BN (space group No. 216), migration of the Si interstitial, path: the lowest for long-range travel, charge +2 by HSE06 (remark: a rival form or path lies close; not checked against measurements) => lowest eigenvalue of the saddle-point elastic dipole tensor relative to the orientation-averaged ground state (positive for lattice expansion) -16.9 eV, second-largest eigenvalue of the migration dipole tensor P_sad − ⟨P_gs⟩, ground state averaged over its orientations, positive sign for dilation -12.9 eV, largest principal value of the saddle-point elastic dipole tensor relative to the orientationally averaged ground-state dipole tensor (positive for lattice expansion) 17.4 eV
Au, vacancy-assisted diffusion of substitutional In on Au sites, path: the lowest for long-range travel by r2SCAN (remark: a rival form or path lies close; the same calculation in PBEsol missed its lab check) => lowest eigenvalue of the saddle-point elastic dipole tensor relative to the orientation-averaged ground state (positive for lattice expansion) 1.0 eV, second-largest eigenvalue of the migration dipole tensor P_sad − ⟨P_gs⟩, ground state averaged over its orientations, positive sign for dilation 1.4 eV, largest principal value of the saddle-point elastic dipole tensor relative to the orientationally averaged ground-state dipole tensor (positive for lattice expansion) 5.8 eV
wurtzite BeO, vacancy-assisted diffusion of substitutional Ni on Be sites, path: the lowest for long-range travel within one plane, charge -2 by HSE06 (remark: a rival form or path lies close; the supercell may bias an open shell's anisotropy; not checked against measurements) => lowest eigenvalue of the saddle-point elastic dipole tensor relative to the orientation-averaged ground state (positive for lattice expansion) -5.4 eV, second-largest eigenvalue of the migration dipole tensor P_sad − ⟨P_gs⟩, ground state averaged over its orientations, positive sign for dilation -0.6 eV, largest principal value of the saddle-point elastic dipole tensor relative to the orientationally averaged ground-state dipole tensor (positive for lattice expansion) 12.3 eV
zinc-blende ZnS (space group F-43m), In migration by the vacancy mechanism, path: the lowest for long-range travel, on Zn's site, paired with a vacancy of Zn, charge -1 by r2SCAN (remark: a rival form or path lies close; not checked against measurements) => lowest eigenvalue of the saddle-point elastic dipole tensor relative to the orientation-averaged ground state (positive for lattice expansion) -2.1 eV, second-largest eigenvalue of the migration dipole tensor P_sad − ⟨P_gs⟩, ground state averaged over its orientations, positive sign for dilation 2.1 eV, largest principal value of the saddle-point elastic dipole tensor relative to the orientationally averaged ground-state dipole tensor (positive for lattice expansion) 4.1 eV
W, vacancy-assisted diffusion of substitutional Zr on W sites, path: the lowest for long-range travel by PBEsol (remark: this method missed its lab check) => lowest eigenvalue of the saddle-point elastic dipole tensor relative to the orientation-averaged ground state (positive for lattice expansion) -4.4 eV, second-largest eigenvalue of the migration dipole tensor P_sad − ⟨P_gs⟩, ground state averaged over its orientations, positive sign for dilation 3.1 eV, largest principal value of the saddle-point elastic dipole tensor relative to the orientationally averaged ground-state dipole tensor (positive for lattice expansion) 5.0 eV
AlAs, migration of the Br interstitial, path: the lowest for long-range travel, charge +1 by r2SCAN (remark: not checked against measurements) => lowest eigenvalue of the saddle-point elastic dipole tensor relative to the orientation-averaged ground state (positive for lattice expansion) -0.2 eV, second-largest eigenvalue of the migration dipole tensor P_sad − ⟨P_gs⟩, ground state averaged over its orientations, positive sign for dilation -0.2 eV, largest principal value of the saddle-point elastic dipole tensor relative to the orientationally averaged ground-state dipole tensor (positive for lattice expansion) 7.0 eV
α-quartz GeO2 (space group P3121), Sn migration by the interstitial mechanism, path: the lowest for long-range travel along one line, charge +2 by PBEsol (remark: not checked against measurements) => lowest eigenvalue of the saddle-point elastic dipole tensor relative to the orientation-averaged ground state (positive for lattice expansion) -6.4 eV, second-largest eigenvalue of the migration dipole tensor P_sad − ⟨P_gs⟩, ground state averaged over its orientations, positive sign for dilation 0.2 eV, largest principal value of the saddle-point elastic dipole tensor relative to the orientationally averaged ground-state dipole tensor (positive for lattice expansion) 5.4 eV
ZrSiO₄ (space group No. 141), migration of the B interstitial, path: the lowest for long-range travel, charge -1 by r2SCAN (remark: a rival form or path lies close; not checked against measurements) => lowest eigenvalue of the saddle-point elastic dipole tensor relative to the orientation-averaged ground state (positive for lattice expansion) -17.6 eV, second-largest eigenvalue of the migration dipole tensor P_sad − ⟨P_gs⟩, ground state averaged over its orientations, positive sign for dilation -6.3 eV, largest principal value of the saddle-point elastic dipole tensor relative to the orientationally averaged ground-state dipole tensor (positive for lattice expansion) 7.9 eV